DFT results

carbon interstitial (C_i) in the vicinity of the SiO₂–4H-SiC(11-20) interface, 0.7 Å into the 4H-SiC from interface 2, bonded to 1 C + 3 Si at charge +2, bonded to 1 C + 3 Si at charge -2; HSE06 hybrid DFT (remark: one site in one model; includes a wider rearrangement of the stack; the defect moves or rebonds away from this site; its depth differs with its charge; this method missed its lab check; includes rebonding); fixed-geometry +1 → 0 level above the valence-band edge of 4H-SiC: 2.04 eV; energy gained by relaxing the defect in charge state 0 from the geometry of charge state +1: 0.97 eV; configuration coordinate displacement ΔQ for the +1/0 transition: 22.6 amu^½ Å